Simulation summary

tetragonal molybdenum silicide MoSi2 [I4/mmm], point defect Cl_Si by r²SCAN + defect scattering theory (remark: not checked against measurements; only the initial slope, as a whole at.% may add far less) -> direction-averaged residual resistivity per atomic percent in the dilute limit 165 μΩ cm per at.%, dρ_0,a/dc (c → 0) 82.4 μΩ cm per at.%, dilute-limit defect resistivity per at.% for current along c 329 μΩ cm per at.%
thermal ALD of NiSi2 on Si-terminated NiSi2(111) from Ni(iPr-dad)2, then SiH4, then H2, doses: 10 Pa for 2 s then 100 Pa for 10 s then 100 Pa for 10 s, with 5 s purges, iPr-dad: 1,4-diisopropyl-1,4-diazabutadiene by a mean-field microkinetic model on RPBE//rev-vdW-DF2 (worse than guessing on published processes) (remark: this model missed its lab check; growth from the precursor alone may be false; the model has no sink for the precursor's carbon, so any that stays limits growth; no growth of NiSi2; that may be false, as this functional puts deposition too far uphill) -> net GPC (Ni, 400 °C) 0.00 atoms/nm², net GPC (Si, 400 °C) 0.00 atoms/nm²